r2SCAN+rVV10 gives a polar o-phase (Pca21) HfO2 (011) film with 8 layers of metal ions and vacuum on both sides (polar axis ∥ c, biaxial strain ε = +1.5%, 1 × (OH⁻ on the +P face, H⁺ on the −P face) added per 38 Å² surface cell) (remark: not checked against measurements) an in-plane σ_bulk parallel to the 5.30 Å cell edge at the same strain (σ > 0 in tension) of 6.23 GPa, an in-plane σ_bulk perpendicular to the 5.30 Å cell edge at the same strain (σ > 0 in tension) of 5.34 GPa, an in-plane shear stress along the 5.30 Å cell axis (absolute value, bulk reference at the same strain) of 0.01 GPa, a diagonal component of the surface stress tensor along the 5.30 Å cell edge (tension positive) of -0.36 N/m, a diagonal component of the surface stress tensor perpendicular to the 5.30 Å lattice vector (tension taken as positive) of 3.77 N/m and an absolute in-plane shear surface stress parallel to the 5.30 Å cell edge of 0.04 N/m.